NaEuCoH6 (F-43m) | r2SCAN | electric field gradient Vzz at Na 0.00 ×10²¹ V/m² | electric field gradient Vzz at Eu 0.00 ×10²¹ V/m² | electric field gradient Vzz at Co 0.00 ×10²¹ V/m² | electric field gradient Vzz at H 0.90 ×10²¹ V/m² | asymmetry parameter η of the H EFG tensor 0.28 | magnitude of the H quadrupole coupling constant 0.062 MHz
PON₃F₂ (No. 2) | r2SCAN+rVV10 shifted to the HSE06 gap | refractive index at 589 nm in a direction 33° from the b axis 1.46 | RI at 589 nm (vibration direction 32° from a) 1.48 | refractive index at 5° from [001] at a wavelength of 589 nm 1.93
LiCa₄B₃N₆ (No. 229) | r2SCAN | position of the highest-frequency peak in the nitrogen NQR spectrum 0.504 MHz
CuSe6Br2 (P-1) | r2SCAN+rVV10 | average Cu Bader charge 0.71 e | average Se Bader charge 0.05 e | average Br Bader charge -0.50 e
NbMnRuGe (No. 216) | HSE06 | calculated bandgap 0.4 eV
Hf₅Al₃C (No. 193) | r2SCAN | ε2^inter(3 eV) 11 | ε2^inter(5 eV) 7.2
Mg₂Pd₅Au₂ (No. 12) | r2SCAN | reflectivity (450 nm) 55 % | reflectivity (550 nm) 59 % | reflectivity (633 nm) 62 % | reflectivity (650 nm) 62 %
Zr₆TiIn (No. 123) | r2SCAN | volume per atom 22 Å^3/atom